Calculated properties

When a freestanding (111)-oriented monoclinic Hf₀.₅Zr₀.₅O₂ (P21/c) thin film with a thickness of 6 cation layers (plane-by-plane Hf–Zr alternation, no passivation, Y_Hf ×2 and V_O ×1 per 49 Å², dopants in the second cation plane) is calculated with one-shot HSE06 on r2SCAN+rVV10 orbitals and geometries (remark: not checked against measurements; the k-mesh can miss a band edge), the depth of the valence band maximum below the vacuum level of the face near the dopants is 7.10 eV, the far-side ionization potential (IP) is 7.92 eV, the depth of the conduction band minimum below the vacuum level of the face near the dopants is 2.16 eV, the E_EA at the face opposite the dopant side is 2.97 eV and the calculated VBM–CBM gap (counting any surface states) is 5.0 eV.
We ran r2SCAN+rVV10 on a slab model of the orthorhombic Pca21 HfO₂ (010) surface (free-standing, 6 cation layers) (polar axis c, 2×1 cell, bare, doped with 1 Ti for Hf per 53 Å² cell, dopants in the outermost cation layer at the face with the higher vacuum level before doping) (remark: not checked against measurements; the k-mesh can miss a band edge) and found that its ionization energy of the face with the higher pre-doping vacuum level is 7.95 eV, its ionisation energy at the face with the lower vacuum level before doping is 8.12 eV, its χ at the face whose vacuum level was higher before doping is 3.99 eV, its EA on the side with the lower vacuum level before dopant incorporation is 4.15 eV and its calculated VBM–CBM gap (counting any surface states) is 4.0 eV.
We ran r2SCAN+rVV10 on a freestanding (1̄11)-oriented monoclinic ZrO₂ (P21/c) thin film with a thickness of 6 cation layers (bare, doped with 1 La for Zr and 1 F for O per 44 Å² cell, dopants in the middle layers) (remark: not checked against measurements; the k-mesh can miss a band edge) and found that its ionisation energy on the higher-vacuum-level side is 6.83 eV, its E_vac − E_VBM at the surface with the lower E_vac is 6.45 eV, its depth of the conduction band minimum below the higher of the two surface vacuum levels is 3.28 eV, its electron affinity χ at the face with the lower vacuum level is 2.91 eV and its calculated VBM–CBM gap (counting any surface states) is 3.5 eV.
When a free-standing wurtzite (P6_3mc) AlN(0001) slab with 7 cation layers (2×2 supercell, 3 × (OH⁻ on the +P face, H⁺ on the −P face), 1 Ga_Al per 33 Å² cell in the middle layers) is calculated with r2SCAN+rVV10 (remark: not checked against measurements; sensitive to the arrangement of H; the k-mesh can miss a band edge), the ionization energy at the positive polar face is 5.38 eV, the ionization potential of the negatively polarized surface is 3.58 eV, the χ (P⁺ surface) is 2.59 eV, the EA (negative polar face) is 0.79 eV and the calculated VBM–CBM gap (counting any surface states) is 2.8 eV.
When a free-standing (110) film of 6 cation layers cut from rutile (P42/mnm) TiO2 (2×1 cell, bare, doped with 2 Al for Ti and 1 O vacancy per 38 Å² cell, dopants in the middle layers) is calculated with one-shot HSE06 on r2SCAN+rVV10 orbitals and geometries (remark: not checked against measurements; the k-mesh can miss a band edge), the ionisation energy on the higher-vacuum-level side is 8.38 eV and the E_vac − E_VBM at the surface with the lower E_vac is 8.04 eV.
When an unsupported (100) film of bct (P42/mnm) GaN, 6 cation layers thick (4 H₂O adsorbed per side per 35 Å², (2×1) surface unit cell, indices of the 5.5 × 5.5 × 3.2 Å bulk cell) is calculated with one-shot HSE06 on r2SCAN+rVV10 orbitals and geometries (remark: not checked against measurements; sensitive to the arrangement of H; the k-mesh can miss a band edge), the mean ionization potential (IP) of the top and bottom surfaces is 5.07 eV, the E_vac − E_CBM averaged over both faces is 1.86 eV and the calculated VBM–CBM gap (counting any surface states) is 3.2 eV.
We ran r2SCAN+rVV10 on a free-standing (001) film of 6 cation layers cut from antipolar orthorhombic (Pbca) Hf0.5Zr0.5O2 (indexed on a 10.0 × 5.2 × 5.1 Å cell, Hf and Zr in alternate planes, bare, doped with 1 La for Hf and 1 interstitial H per 53 Å² cell, dopants in the middle layers) (remark: not checked against measurements; the k-mesh can miss a band edge) and found that its ionisation energy on the higher-vacuum-level side is 7.09 eV, its E_vac − E_VBM at the surface with the lower E_vac is 6.92 eV, its depth of the conduction band minimum below the higher of the two surface vacuum levels is 3.10 eV, its electron affinity χ at the face with the lower vacuum level is 2.93 eV and its calculated VBM–CBM gap (counting any surface states) is 4.0 eV.
We ran r2SCAN+rVV10 on a free-standing (01-11) film of 6 cation layers cut from hexagonal (P-3m1) La2O3 (indexed on a 3.9 × 3.9 × 6.1 Å cell, 2×1 cell, with 8 H2O taken up on each face per 55 Å² cell) (remark: the same calculation in HSE06 missed its lab check; some molecules are loosely bound and turn easily; sensitive to the arrangement of H; the k-mesh can miss a band edge) and found that its ionization energy from the bulk VBM averaged over both surfaces is 5.17 eV.
We ran r2SCAN+rVV10 on a freestanding anatase-phase (I41/amd) TiO₂ nanosheet with (101) faces and 6 cation layers (unpassivated slab, 2×1 in-plane supercell, 1 La in place of Ti and 1 H interstitial per 39 Å², dopants mid-slab) (remark: not checked against measurements; the k-mesh can miss a band edge) and found that its ionisation energy on the higher-vacuum-level side is 7.62 eV, its E_vac − E_VBM at the surface with the lower E_vac is 7.50 eV, its depth of the conduction band minimum below the higher of the two surface vacuum levels is 4.92 eV, its electron affinity χ at the face with the lower vacuum level is 4.80 eV and its calculated VBM–CBM gap (counting any surface states) is 2.7 eV.
We ran one-shot HSE06 on r2SCAN+rVV10 orbitals and geometries on an unsupported (110) slab of rutile TiO₂ (space group P42/mnm) containing 6 cation layers (p(2×1), clean surfaces, 1 Zr on Ti sites per 38 Å², dopants in the central layers) (remark: not checked against measurements; the k-mesh can miss a band edge) and found that its ionisation energy on the higher-vacuum-level side is 8.42 eV and its E_vac − E_VBM at the surface with the lower E_vac is 8.20 eV.
When a freestanding (1̄11)-oriented monoclinic HfO₂ (P21/c) thin film with a thickness of 3 cation layers (double-sided H₂O adsorption, 4 per side per 44 Å² cell) is calculated with r2SCAN+rVV10 (remark: not checked against measurements; some molecules are loosely bound and turn easily; sensitive to the arrangement of H; the k-mesh can miss a band edge), the mean ionization potential (IP) of the top and bottom surfaces is 5.56 eV and the E_vac − E_CBM averaged over both faces is 0.71 eV.
When a free-standing (010) film of 6 cation layers cut from monoclinic (P21/c) Hf0.5Zr0.5O2 (Hf and Zr in alternate planes, at +3% biaxial strain, bare) is calculated with one-shot HSE06 on r2SCAN+rVV10 orbitals and geometries (remark: this method missed its lab check; the k-mesh can miss a band edge), the ionization energy from the bulk VBM averaged over both surfaces is 8.89 eV.
When an unsupported (100) film of bct (P42/mnm) AlN, 6 cation layers thick (3 H₂O adsorbed per side per 33 Å², (2×1) surface unit cell, indices of the 5.3 × 5.3 × 3.1 Å bulk cell) is calculated with one-shot HSE06 on r2SCAN+rVV10 orbitals and geometries (remark: not checked against measurements; sensitive to the arrangement of H; the k-mesh can miss a band edge), the mean ionization potential (IP) of the top and bottom surfaces is 6.20 eV, the E_vac − E_CBM averaged over both faces is 1.23 eV and the calculated VBM–CBM gap (counting any surface states) is 5.0 eV.
When a free-standing (110) film of 4 cation layers cut from rutile (P42/mnm) SnO2 (2×1 cell, with 2 NH3 taken up on each face per 43 Å² cell) is calculated with one-shot HSE06 on r2SCAN+rVV10 orbitals and geometries (remark: this method missed its lab check; sensitive to the arrangement of H; the k-mesh can miss a band edge), the ionization energy from the bulk VBM averaged over both surfaces is 6.46 eV.
We ran one-shot HSE06 on r2SCAN+rVV10 orbitals and geometries on a slab model of the orthorhombic Pca21 Hf₀.₅Zr₀.₅O₂ (001) surface (free-standing, 6 cation layers) (c as polar axis, alternating Hf and Zr planes, 1×2 cell, positive face terminated by 2 OH⁻ and negative face by 2 H⁺, 2 Nd for Hf with 1 O vacancy per cell of 53 Å², dopants in the outermost cation layer on the positive side) (remark: not checked against measurements; includes a lasting rearrangement of the host; sensitive to the arrangement of H; the k-mesh can miss a band edge; 4f levels left out) and found that its ionization energy at the positive polar face is 6.87 eV, its ionization potential of the negatively polarized surface is 6.25 eV, its χ (P⁺ surface) is 1.94 eV, its EA (negative polar face) is 1.32 eV and its calculated VBM–CBM gap (counting any surface states) is 4.9 eV.
When a free-standing (101) film of 6 cation layers cut from tetragonal (P42/nmc) Hf0.5Zr0.5O2 (indexed on a 3.6 × 3.6 × 5.2 Å cell, Hf and Zr in alternate planes, bare, doped with 2 Dy for Hf and 1 O vacancy per 45 Å² cell, dopants in the outermost cation layer) is calculated with r2SCAN+rVV10 (remark: not checked against measurements; the doped film is only metastable; the k-mesh can miss a band edge; 4f levels left out), the depth of the valence band maximum below the vacuum level of the face near the dopants is 6.93 eV, the far-side ionization potential (IP) is 7.06 eV, the depth of the conduction band minimum below the vacuum level of the face near the dopants is 2.65 eV, the E_EA at the face opposite the dopant side is 2.77 eV and the calculated VBM–CBM gap (counting any surface states) is 4.3 eV.
We ran r2SCAN+rVV10 on a slab model of the orthorhombic Pca21 HfO₂ (100) surface (free-standing, 6 cation layers) (polar axis [001], bare (1×2) slab, 2 Dy on Hf sites and 1 oxygen vacancy per 51 Å², dopants in the 2nd cation layer) (remark: not checked against measurements; the k-mesh can miss a band edge; 4f levels left out) and found that its depth of the valence band maximum below the vacuum level of the face near the dopants is 7.62 eV, its far-side ionization potential (IP) is 7.67 eV, its depth of the conduction band minimum below the vacuum level of the face near the dopants is 3.31 eV, its E_EA at the face opposite the dopant side is 3.36 eV and its calculated VBM–CBM gap (counting any surface states) is 4.3 eV.
When a slab model of the orthorhombic Pca21 ZrO₂ (010) surface (free-standing, 6 cation layers) (spontaneous polarization along c, 2×1 cell, bare surfaces, 1 Zr replaced by Ge per 54 Å² cell, dopants in the outermost cation plane) is calculated with one-shot HSE06 on r2SCAN+rVV10 orbitals and geometries (remark: not checked against measurements; the k-mesh can miss a band edge), the depth of the valence band maximum below the vacuum level of the face near the dopants is 8.57 eV, the far-side ionization potential (IP) is 8.76 eV, the depth of the conduction band minimum below the vacuum level of the face near the dopants is 3.30 eV, the E_EA at the face opposite the dopant side is 3.49 eV and the calculated VBM–CBM gap (counting any surface states) is 5.3 eV.
When a freestanding (111)-oriented monoclinic ZrO₂ (P21/c) thin film with a thickness of 6 cation layers (clean surfaces, 1 Sr substituting for Zr and 1 O vacancy per 49 Å² cell, dopants in the central layers) is calculated with one-shot HSE06 on r2SCAN+rVV10 orbitals and geometries (remark: not checked against measurements; the k-mesh can miss a band edge), the ionisation energy on the higher-vacuum-level side is 7.84 eV, the E_vac − E_VBM at the surface with the lower E_vac is 7.53 eV, the depth of the conduction band minimum below the higher of the two surface vacuum levels is 2.74 eV, the electron affinity χ at the face with the lower vacuum level is 2.43 eV and the calculated VBM–CBM gap (counting any surface states) is 5.1 eV.
When a freestanding (1̄11)-oriented monoclinic Hf₀.₅Zr₀.₅O₂ (P21/c) thin film with a thickness of 6 cation layers (plane-by-plane Hf–Zr alternation, no passivation, In_Hf ×2 and V_O ×1 per 44 Å², dopants in the second cation plane) is calculated with one-shot HSE06 on r2SCAN+rVV10 orbitals and geometries (remark: not checked against measurements; includes a move of the O vacancy to the surface; the k-mesh can miss a band edge), the depth of the valence band maximum below the vacuum level of the face near the dopants is 6.82 eV, the far-side ionization potential (IP) is 7.58 eV, the depth of the conduction band minimum below the vacuum level of the face near the dopants is 2.40 eV, the E_EA at the face opposite the dopant side is 3.15 eV and the calculated VBM–CBM gap (counting any surface states) is 4.4 eV.